Computed values

amorphous InGaZnO4 (cooled at 3 K/ps), Zn atom (with a share of the trapped electrons; neighbours O at 1.95, 1.97 and 2.02 Å; nearest metal Ga at 2.54 Å; 1.49 Å from the defect) at an O vacancy (charge 0; the missing O was bonded to 1 In, 1 Ga and 2 Zn; nearest metals Ga at 1.5 Å, Zn at 1.5 Å, In at 2.2 Å, Zn at 2.5 Å and Zn at 3.6 Å)
functional: r²SCAN
remark: such values missed their lab check; a learned potential made the glass; the sign means little, as η is near 1
quadrupole coupling C_Q of ⁶⁷Zn: -11.0 MHz
field-gradient asymmetry η: 0.93